CaThBi2 (P4/mmm) by r²SCAN → volumetric mass density 8.34 g cm⁻³, E_hull (compound itself excluded from the hull) 43 meV per atom, cohesive energy E_c 4.08 eV/atom, total DOS at the Fermi energy 0.19 per eV per atom
Ba₇Hf₈KN₁₆ (R3̄m) by r²SCAN → net magnetization 0.0 μB per atom
AlAsGeO₆ (Pc) by r2SCAN+rVV10 → volume 9 Å^3/atom
GaInO₃ (Pnma) by LDA → net magnetization 0.0 μB per atom
NiAs-type magnesium selenide by HSE → calculated electronic band gap 3.4 eV [lab value: MgSe (zincblende, F-43m): band gap = 4.0 eV]
Tb4ReGa12 (Im-3m) by r²SCAN → volumetric mass density 8.69 g cm⁻³, E_hull (compound itself excluded from the hull) 32 meV per atom, total DOS at the Fermi energy 0.50 per eV per atom
MgN₂Sc₆ (P3̄m1) by r²SCAN → E_f -1.0 eV/atom
ordered Sr₀.₅Ca₀.₅O₂H (P2/m) by HSE → calculated E_g (direct) 4.80 eV, calculated fundamental gap including spin–orbit effects 4.79 eV
B₆HgMg₃O₁₃ (Cmc2₁) by r²SCAN → E_f -2.5 eV/atom
B₈O₂₁Rb₁₆ (P1) by HSE → calculated E_g (direct) 4.79 eV, calculated fundamental gap including spin–orbit effects 4.79 eV, volumetric mass density 3.72 g cm⁻³, E_hull (compound itself excluded from the hull) 25 meV per atom
NbGeAs (Pnma) by r²SCAN → volume 17 Å^3/atom
MoO₇RbRe (Cmc2₁) by r2SCAN+U+rVV10 → volumetric mass density 5.36 g cm⁻³, E_hull (compound itself excluded from the hull) 31 meV per atom
Bi₂Sb₂Te₇ (R3̄m) by r2SCAN+D4 → volumetric mass density 6.96 g cm⁻³, total DOS at the Fermi energy 0.407 per eV per atom
Mg₂Se₈Sn₃ (P2₁3) by r2SCAN+rVV10 → E_f -0.7 eV/atom
BiOS(103) (I4/mmm) by r2SCAN+rVV10 → γ_surf 0.7 J m⁻²
Zr3AlGe2Si3 (Cmcm), (021) surface by r²SCAN → γ_surf 1.7 J m⁻²